When PbMgSnS3 (space group P3m1) is calculated with r2SCAN, the harmonic mean of the directional hole effective masses is 0.236 m_e.
When CaVAsO6 (space group P312) is calculated with r2SCAN, the harmonic mean of the directional hole effective masses is 3.586 m_e.
We ran vdW-DF-cx on ordered SrCd0.5Zn0.5OSe (space group P3m1, no. 156) and found that its harmonic mean of the directional hole effective masses is 0.415 m_e.
We ran r2SCAN on V2CoIrSi2 (space group P-4m2, no. 115) and found that its harmonic mean of the directional hole effective masses is 0.561 m_e.